Q: What does HSE06 on r2SCAN geometries give for an H on metal at an O vacancy holding one H (charge -1; with two electrons trapped on metals) in a-GaZnO (Ga:Zn = 1:1) (remark: such values missed their lab check, which had only other elements; a learned potential made the glass; some sites may ionize in a larger cell; some sites aren't minima in HSE06; some sites include a lasting rearrangement of the glass)?
A: The mean abs(C_Q) for ²H over 27 sites is 0.072 MHz, the min. absolute ²H QCC (C_Q, 27 sites) is 0.044 MHz, the largest ²H NMR quadrupolar coupling magnitude C_Q in a set of 27 sites is 0.092 MHz, the 1σ variation over 27 sites in the unsigned ²H NMR quadrupolar coupling C_Q is 0.012 MHz, the average of abs(C_Q) for hydrogen-2 over the 3 sites where it is bound to 1 Ga is 0.078 MHz and the average of abs(C_Q) for hydrogen-2 over the 4 sites where it is bound to 2 Ga is 0.082 MHz.

Task: estimate the DFT-r2SCAN result for the 12 O atoms (those within 4 Å of the defect) at an O vacancy (charge +2; the missing O was bonded to 2 Ga and 1 Zn; nearest metals Ga at 1.9 Å, Zn at 2.1 Å, Ga at 2.6 Å, Ga at 3.2 Å and Zn at 3.3 Å) in amorphous In-Ga-Zn-O (In:Ga:Zn = 1:3:2) (remark: not checked against measurements; a learned potential made the glass; without the cell's charged background, about 0.2 eV higher per unit of positive charge).
Answer: average O 1s XPS binding-energy shift (initial-state approximation, referenced to the same atoms without the defect) 0.06 eV

Task: estimate the r2SCAN+rVV10 result for one Ne atom in a-Zr2Al2O7 (at one cell's bottleneck, in a ring of 2 Al, 3 Zr and 5 O atoms, centred 1.5 Å from the nearest atom of the undisturbed glass, closest contact Ne to O 2.22 Å) (remark: a learned potential made the glass; bonds of the glass change).
Answer: jump distance 4.7 Å, maximum displacement of any glass atom between the initial and final states of the hop 0.5 Å, hopping barrier for that one jump from its shallower minimum, using coarser settings 1.53 eV and barrier height of that single hop above the lower of its two minima, at coarser numerical settings 2.09 eV

Task: estimate the r2SCAN molecular dynamics result for the recoil ejection of NH from the surface of AlN(10-10), with one NH2 on each top Al and one H on each top N (kick along the outward normal to the group NH as a whole, which has 3 N-Al bonds to the surface and whose N lies 2.61 Å below the highest atom, 0.93 nm² cell at 0 K) (remark: not checked against measurements).
Answer: estimated outward kinetic energy Ek retained by NH after ejection by a recoil of 11.36 eV 0.60 eV

Q: What does ωB97M-V/C-PCM//B3LYP-D4 give for Si-Si bond oxidation by CH3CO3H with HF in aqueous solution, Si(SiH3)3-SiH3 cluster model of silicon (cluster + 3 explicit waters, 1 mol dm⁻³ etchant as a preassociated complex, competing non-lowest path, single-step oxidation) (remark: this method missed its lab check; a structure keeps a stray imaginary mode)?
A: The overall free-energy barrier ΔG‡ (25 °C, largest climb from the reactants or any earlier minimum) is 125.6 kJ/mol.

Q: What does DFT-r2SCAN give for Ar at a vacancy trap on the N sublattice of zirconium mononitride (space group Fm-3m) (6 Zr and 12 N around the argon atom) (remark: rough, from a coarse k-mesh)?
A: The Ω_rel is 13.9 Å3.

Q: What does r2SCAN+rVV10 give for a shorted capacitor of wurtzite Al0.67Sc0.33N (0001) between Mo(110) electrodes (8 cation planes thick, ordered alloy with zigzag chains of the rarer cation, bcc Mo strained to fit the film, abrupt single-domain model, with Al in place of all the outermost cations at its top interface, polarized away from the top interface, at the interface that the polarization points away from) (remark: not checked against measurements)?
A: The distance between the film's outermost cation plane and the first electrode plane is 2.51 Å, the buckling Δz of the first electrode plane is 0.27 Å, the area-normalized Bader charge of the adjacent half-electrode is 3.06 e/nm², the mean Bader charge q_Bader of the film's outermost N is -2.14 e and the largest outward offset of the film's N from its terminal cation layer is 0.71 Å.

Q: What does r2SCAN+rVV10 give for Hf0.5Zr0.5O2 in the polar orthorhombic phase (space group Pca2_1, No. 29) with uncompensated V_O on 3.12% of O sites ((001) film with εxx = εyy = -2% in the film plane, one Hf16Zr16O62 SQS supercell, all polar units switched together via the tetragonal phase)?
A: The average relative displacement of anions and cations on polarization reversal is 0.633 Å and the path-averaged Z* per anion is -2.04 e.